At the r2SCAN level, Al4NP2Sb [#38] shows an E_f of -0.46 eV/atom. At the OFR2 level, La4Al3Ga [#12] (remark: doubtful: it includes the strain energy of another functional's geometry) shows an E_f of -0.49 eV/atom. According to PBEsol, Co4Pt5 [I4/mmm] has an E_f of -0.06 eV/atom. According to r2SCAN, Cu5PO4Te [#129] has an E_f of -0.91 eV/atom. According to r2SCAN, Fe2CuPdTe8 [C2/m] (remark: doubtful: it includes the strain energy of another functional's geometry) has an E_f of -0.06 eV/atom. According to PBEsol, LiZn2ScO4 [#39] has an E_f of -2.19 eV/atom. According to PET-MAD-S 1.6 (machine-learned potential), AgZnIn2 [#166] has an E_f of 0.04 eV/atom. According to r²SCAN+rVV10, CaAu4Sb2 [#166] (remark: doubtful: it includes the strain energy of another functional's geometry) has an E_f of -0.31 eV/atom. At the r2SCAN level, Sc4MnRu [Pmmn] shows an E_f of -0.25 eV/atom. According to HSE06, LaVO4 [I41/a] has an E_f of -3.17 eV/atom. According to optPBE-vdW, Sr2CoN2O8 [C2/m] (remark: doubtful: it includes the strain energy of another functional's geometry) has an E_f of -1.25 eV/atom. According to mBEEF, CAl4I6O [#160] (remark: doubtful: it includes the strain energy of another functional's geometry) has an E_f of -0.51 eV/atom. According to BEEF-vdW, Hf2SnTe6 [#12] has an E_f of -0.54 eV/atom. According to HSE06+D3(BJ), AgH4C2N3Se2 [P21/c] (remark: doubtful: it includes the strain energy of another functional's geometry) has an E_f of -0.07 eV/atom. According to mBEEF, Ge2AlTaO6 [#148] (remark: doubtful: it includes the strain energy of another functional's geometry) has an E_f of -2.35 eV/atom. According to MS0, Sn2ZnN [#194] has an E_f of 0.43 eV/atom. According to SCAN, KAgCl3 [R-3c] (remark: doubtful: it includes the strain energy of another functional's geometry) has an E_f of -1.26 eV/atom. At the r²SCAN+D3(BJ) level, ZrI2 [#164] shows an E_f of -1.13 eV/atom. In experiments on ZrI2 (phase not stated), the formation enthalpy is -259.41 kJ/mol (298 K). According to SevenNet-0 (machine-learned potential), HgSbAs [#156] (remark: doubtful: it includes the strain energy of another functional's geometry) has an E_f of 0.07 eV/atom. At the PET-MAD-S 1.6 (machine-learned potential) level, Ba3Cd4Ge2 [C2/m] shows an E_f of -0.49 eV/atom. According to PBEsol, Ru4IrPtNi2Al8 [Fmm2] has an E_f of -0.78 eV/atom. According to PET-OMAD-S (machine-learned potential), MgHg2Be2Te5 [#160] has an E_f of -0.28 eV/atom. According to HSE06, LaAlS3 [#167] has an E_f of -1.72 eV/atom. At the BEEF-vdW level, NaPbCoH6 [#216] shows an E_f of 0.06 eV/atom.